Simulation summary

[optB88-vdW] Ti3MoN2 (space group Imm2), (010) surface, 4.1 Å film: density of states within about 0.2 eV of the Fermi level = 0.998 states/eV per atom
[DFT-PBEsol] FeB-type MnB (space group Pnma), (001) surface, 8.1 Å film: density of states within about 0.2 eV of the Fermi level = 0.664 states/eV per atom, spin polarisation near the Fermi level = 31.19 %, largest spin moment on one atom = 2.092 μB
[DFT-PBE] tetragonal Ni2Si2Y (space group I4/mmm): density of states within about 0.2 eV of the Fermi level = 0.612 states/eV per atom
[DFT-r2SCAN] TiGe2, (001) film, about 11 Å thick, with Mo for the outermost Ti: density of states within about 0.2 eV of the Fermi level = 0.664 states/eV per atom
[DFT-PBEsol] orthorhombic GeSiTi (space group F222): density of states within about 0.2 eV of the Fermi level = 0.365 states/eV per atom
[LDA+SOC] rhombohedral niobium disulphide (space group R-3m), two-dimensional crystal, 4 monolayers: density of states within about 0.2 eV of the Fermi level = 0.571 states/eV per atom
[DFT (LDA)] rhombohedral STaTe (space group R3m), two-dimensional crystal, 2 monolayers: density of states within about 0.2 eV of the Fermi level = 0.747 states/eV per atom
[DFT-r2SCAN] GdPt3, (111)-oriented film, ~9 Å thick, outermost Gd replaced by Zr: density of states within about 0.2 eV of the Fermi level = 0.833 states/eV per atom, spin polarisation near the Fermi level = -0.69 %, largest spin moment on one atom = 6.985 μB
[DFT-PBE] orthorhombic Ge6NbTa2 (space group C222), (001) facet, 13.6-Å-thick slab: density of states within about 0.2 eV of the Fermi level = 0.646 states/eV per atom
[DFT (LDA)] orthorhombic NiSi2Ti (space group Pmn21), (100) facet, 5.7-Å-thick slab: density of states within about 0.2 eV of the Fermi level = 0.708 states/eV per atom
[DFT-PBEsol] tetragonal ditantalum nitride (space group I41/amd), (110) facet, 7.7-Å-thick slab: density of states within about 0.2 eV of the Fermi level = 0.735 states/eV per atom
[PBE+D3(BJ)] monoclinic NbS6SnV (space group Cm), two-dimensional crystal, 1 monolayer: density of states within about 0.2 eV of the Fermi level = 0.406 states/eV per atom, spin polarisation near the Fermi level = 23.95 %, largest spin moment on one atom = 0.868 μB
[RPBE] trigonal hafnium ditelluride (space group P-3m1): density of states within about 0.2 eV of the Fermi level = 0.287 states/eV per atom, mean Fermi velocity = 5.050 10⁵ m/s
[revPBE] GaMn, (110)-oriented film, roughly 9 Å in thickness, a {100} face of the cubic parent, outermost gallium substituted with tin: density of states within about 0.2 eV of the Fermi level = 0.516 states/eV per atom, spin polarisation near the Fermi level = -19.35 %, largest spin moment on one atom = 2.565 μB
[DFT-PBEsol] WTa2 (space group Fmmm), (010) surface, 9.2 Å film: density of states within about 0.2 eV of the Fermi level = 0.980 states/eV per atom
[rev-vdW-DF2] orthorhombic ordered PtSi0.5Ge0.5 (space group Pmc21), (010) facet, 18.3-Å-thick slab: density of states within about 0.2 eV of the Fermi level = 0.410 states/eV per atom
[DFT-PBEsol] tetragonal BiPPd2Sr (space group I4mm): density of states within about 0.2 eV of the Fermi level = 0.427 states/eV per atom
[DFT (LDA)] rhombohedral C2CrTi (space group R-3m), (11-20) facet, 4.4-Å-thick slab (remark: doubtful): density of states within about 0.2 eV of the Fermi level = 0.620 states/eV per atom
[AM05] rhombohedral Al4CuPt (space group R-3m): density of states within about 0.2 eV of the Fermi level = 0.345 states/eV per atom
[DFT-r2SCAN] Co2AgCu4 (space group C2/m), (100) surface, 10.5 Å film: density of states within about 0.2 eV of the Fermi level = 0.627 states/eV per atom, spin polarisation near the Fermi level = -52.81 %, largest spin moment on one atom = 2.004 μB
[DFT-PBE] NiAs-type CuSn, (10-10) facet, 14.6-Å-thick slab (remark: doubtful): density of states within about 0.2 eV of the Fermi level = 0.392 states/eV per atom
[DFT-PBEsol] TaNbW2Mo2 (space group Amm2), (010) surface, 6.8 Å film: density of states within about 0.2 eV of the Fermi level = 0.952 states/eV per atom
[PW91] MnP-type palladium monosilicide, (010) facet, 6.8-Å-thick slab: density of states within about 0.2 eV of the Fermi level = 0.325 states/eV per atom
[DFT-r2SCAN] body-centered tetragonal indium, (110) facet, 14.6-Å-thick slab: density of states within about 0.2 eV of the Fermi level = 0.371 states/eV per atom